Computed values

crystal, space group, system, theory, remark, formation energy [eV]
MgV₂HfO₆, "R3, No. 146", "neutral O monovacancy (v_O) (site 1 of 2), 40-atom supercell, referenced to the pure elements", HSE06 hybrid DFT, doubtful: it includes the strain energy of another functional's geometry, 6.4